Calculated properties

r²SCAN+rVV10 gives V(Rh)^{×} (4-fold site) in B2FeRh5Ti2 (space group P4/mbm) (40 atoms per supercell) a DOS within ~0.4 eV of E_F of 0.596 states/eV per atom and a maximum local spin moment of 3.424 μB.

r2SCAN meta-GGA predicts that V(As)^{×} in As4BrKO6 (space group P6/mmm) (supercell size: 36 atoms, reference: pure elements) has a ΔE_f of 6.2 eV.

DFT-LDA predicts that the (100) surface of Ni2CuIn (space group I-4m2) (3.7 Å film) has a DOS within ~0.2 eV of E_F of 1.221 states/eV per atom.

HISS+SOC gives the (110) surface of In6Ga2Bi (space group C2/m) (8.5 Å film) (remark: doubtful: it includes the strain energy of another functional's geometry) a γ_surf of 0.3 J/m².

vdW-DF3-opt1 gives the (110) surface of Ti8Nb (space group I4/mmm) (18.4 Å film) a calculated band-gap energy of 0.0 eV.

GGA-PBEsol predicts that Cu3In4Mn (space group I4/mmm) has a formation energy per atom of 0.1 eV/atom.

GGA-PBEsol gives Pd2Sn3Y3 (space group P-62m) a formation energy per atom of -0.9 eV/atom.

r2SCAN meta-GGA predicts that BaCa7Pb16 (space group Pm) has a formation energy per atom of -0.5 eV/atom.

GGA-PBEsol gives HfTi2SiO8 (space group Imm2) (remark: without LO-TO splitting) an ω_max(Γ) of 833 cm^-1.

GGA-PBEsol predicts that Al8Eu2GeRh2Si3 (space group I4mm) has an atomic volume of 18 Å³ per atom.

r²SCAN+D3(BJ) gives As(S) (site 1 of 3) in HfS3SeSn (space group P-1) (1 in every 12 substituted) an a-axis lattice constant of 3.677 Å, a unit-cell parameter b of 6.373 Å, a c of 12.60 Å, an average distance from the dopant site to its 3 nearest neighbors of 2.706 Å and a ΔV_atom/V_atom of 0.480 %.

vdW-DF2 predicts that Ag4AuSn (space group P-1) has a calculated band-gap energy of 0.0 eV.

PET-OMat-S (machine-learned potential) predicts that As(Si) (site 2 of 2) in Si3Y (space group I4/mmm) (1 in every 24 substituted) has a ΔE_sub of 0.0 eV.

r2SCAN meta-GGA predicts that the (10-10) surface of MgLaPd2Ge2 (space group P-3m1) (11.2 Å film) has a mean nearest-neighbour distance of 2.624 Å, a vertical distance between the film's topmost and bottommost nuclei of 9.835 Å and a closest atom–atom distance of 2.398 Å.

vdW-DF-cx gives the (010) AgAs3Ge2 surface (space group Cc) (thickness t = 6.1 Å) a vacuum work function of 4.8 eV.

PET-OMAD-S (machine-learned potential) predicts that MoPtTa2 (space group P4/mmm) has an atomic volume of 16 Å³ per atom.

r2SCAN meta-GGA predicts that the (100) B2C2Ca surface (space group I4/mcm) (thickness t = 5.3 Å) has an E_vac − E_CBM of 2.8 eV.

GGA-PBEsol predicts that the (001) GaSc2Sn3 surface (space group I41/amd) (thickness t = 7.5 Å) has a vacuum work function of 4.3 eV.

HSE06 hybrid DFT predicts that PtSi2V2 (space group P4/mbm) (remark: doubtful: it includes the strain energy of another functional's geometry) has a formation energy per atom of -0.6 eV/atom.

HISS gives ErPdAsP (space group P4/nmm) a DOS within ~0.4 eV of E_F of 0.503 states/eV per atom, a spin polarization near the Fermi level of -7.88 % and a maximum local spin moment of 3.026 μB.

r²SCAN+rVV10 gives a neutral Ag vacancy in NiAgS4 (space group P2/c) (24-atom cell) a DOS within ~0.4 eV of E_F of 0.573 states/eV per atom.

HISS+SOC predicts that the (101) Al4GePt surface (space group P4/mmm) (thickness t = 10.3 Å) has a DOS within ~0.2 eV of E_F of 0.120 states/eV per atom.

MS-PBEl gives B4LaLuRh5 (space group Fmm2) (remark: doubtful: it includes the strain energy of another functional's geometry) a formation energy referenced to the Fmmm phases of La2Rh5B4 and Lu2Rh5B4 of 16.02 meV atom⁻¹.

GGA-PBEsol predicts that the (010) NbO4V surface (space group Pbcn) (thickness t = 5.7 Å) has a total magnetic moment per atom of 0.3 Bohr magnetons per atom.